{"compound": "C13H12Cl2O6Zn", "space_group": "P-1, No. 2", "method": "r2SCAN+rVV10", "computed energy gap [eV]": 2.6}
{"compound": "GdAsTe", "space_group": "Pnma", "method": "HSE06 hybrid DFT", "computed energy gap [eV]": 0.5}
{"compound": "PuHBrCl", "space_group": "R3m, No. 160", "method": "HSE06 hybrid DFT", "computed energy gap [eV]": 3.2}
{"compound": "RbK3Pd2P2", "space_group": "Pm, No. 6", "method": "r2SCAN+rVV10", "computed energy gap [eV]": 0.0}
{"compound": "CsBr2F7", "space_group": "P2_1/c, No. 14", "method": "HSE06 hybrid DFT", "computed energy gap [eV]": 4.6}
{"compound": "ScMn6GaSn5", "space_group": "P-6m2, No. 187", "method": "r2SCAN meta-GGA", "computed energy gap [eV]": 0.0}
{"compound": "C7H9Cl4Hg2NO", "space_group": "P-1", "method": "HSE06 hybrid DFT", "computed energy gap [eV]": 4.1}
{"compound": "MnNb4C2S4", "space_group": "P2/m, No. 10", "method": "HSE06 hybrid DFT", "computed energy gap [eV]": 0.0}